DFT results

At the PBEsol level, Mo₃Ni (Pm3̄n) (on the lattice of Ta3Ni) shows a magnetic moment per atom of 0.00 μ_B/atom.
According to PBEsol, TbRu₂B₂ (I4/mmm) (-1.5% uniaxial strain along [110]) has a magnetic moment per atom of 1.24 μ_B/atom.
According to r2SCAN, CoGe (Pnma) (on the lattice of CoSi) has a magnetic moment per atom of 0.22 μ_B/atom.
According to rVV10, VSeBr (P2₁/m) (at 4 GPa) (remark: doubtful: it relaxed to a cell whose proportions differ from the given one's by over 8%) has a magnetic moment per atom of 0.04 μ_B/atom.
According to PBEsol, Ti₃Ge (Pm3̄n) (on the lattice of Ti3Sn) has a magnetic moment per atom of 0.00 μ_B/atom.
According to HSE06, Li₂ReCl₆ (R3̄) has a magnetic moment per atom of 0.33 μ_B/atom.
At the DD-PBE0 level, Rb2MoOBr5 (I4mm) (on the lattice of Cs2MoOBr5) shows a magnetic moment per atom of 0.11 μ_B/atom.
According to AM05, W₂Co₃Cu (R3̄m) has a magnetic moment per atom of 0.21 μ_B/atom.
At the HSE06+D3(BJ) level, TiCl₃ (R3̄) (at 3 GPa) shows a magnetic moment per atom of 0.25 μ_B/atom.
At the TASK level, Na₃UO₄ (I4/mmm) shows a magnetic moment per atom of 0.12 μ_B/atom.
According to LDA+SOC, Mg4IrMn (I422) has a magnetic moment per atom of 0.65 μ_B/atom.
At the PBEsol level, CoCu (Pm3̄m) shows a magnetic moment per atom of 0.72 μ_B/atom.
At the PBEsol level, LaTi₂InC (P4/mmm) shows a magnetic moment per atom of 0.12 μ_B/atom.
At the HSE06 level, Cr₂Se₃ (R3̄c) shows a magnetic moment per atom of 1.20 μ_B/atom.
According to PBEsol, Ni₈Sn (I4/mmm) has a magnetic moment per atom of 0.26 μ_B/atom.
At the PBEsol level, SrMnGe (P4/nmm) shows a magnetic moment per atom of 0.73 μ_B/atom.